Simulation summary

We ran r²SCAN+D3(BJ) on CSi₂O₆ [C222] and found that its electron effective mass is 0.53 electron masses. We ran rev-vdW-DF2 on Ge₂As₂Te₅ [P3̄m1] and found that its electron effective mass is 0.06 electron masses. When Mg₃Cd₃SeTe₅ [P3m1] (+3.6% biaxial strain in the (10-10) plane, other dimensions held) is calculated with r2SCAN, the electron effective mass is 0.16 electron masses. When ordered AlP₀.₅As₀.₅ [R3m] (+3% uniaxial strain along [0001]) is calculated with PBE+D3(BJ), the electron effective mass is 0.33 electron masses. We ran rev-vdW-DF2 on ordered NaCl₀.₅I₀.₅ [Amm2] and found that its electron effective mass is 0.35 electron masses. We ran r2SCAN on willemite-II Si₃N₄ [I4̄3d] (at 15 GPa) and found that its electron effective mass is 0.59 electron masses. Experiment gives Si3N4 (amorphous) an electron mass of 0.5 m_e (film, approximate value). When ordered W₀.₅Mo₀.₅Se₂ [C2/m] (-1.5% uniaxial strain along [010]) is calculated with PBE+D3(BJ) (remark: doubtful), the electron effective mass is 0.47 electron masses. We ran PBEsol on Al₅C₃N [P6₃/mmc] (-1% uniaxial strain along [0001]) and found that its electron effective mass is 0.34 electron masses. We ran r2SCAN on Pb2HfTiO6 [P4mm] (remark: doubtful) and found that its electron effective mass is 0.88 electron masses. When Ba₂NiCl₄I₂ [I4/mmm] is calculated with PBEsol (remark: doubtful), the electron effective mass is 1.13 electron masses. We ran PBE+U on Li₂TaSbO₆ [R3̄] and found that its electron effective mass is 0.63 electron masses. We ran PBEsol on a two-dimensional structure of CdBr₂ and found that its electron effective mass is 0.35 electron masses. We ran r²SCAN+rVV10 on TiCoCl₆ [R3] and found that its electron effective mass is 2.87 electron masses. When Pb2CaMoO6 [Fm-3m] is calculated with r2SCAN, the electron effective mass is 0.74 electron masses. We ran r2SCAN on Cd₂ZnSeTe₂ [Imm2] (+3% biaxial strain in the (100) plane, other dimensions held) and found that its electron effective mass is 0.08 electron masses. We ran PBE on ordered Hf₀.₂₅Ti₀.₇₅O₂ [Cmmm] (+1.5% biaxial strain in the (010) plane, other dimensions held) (remark: doubtful) and found that its electron effective mass is 1.10 electron masses.